Calculated properties

According to RPA (VASP), O/Pd(111) at +5% strain has a O adsorption energy at 1/4 ML of -1.53 eV.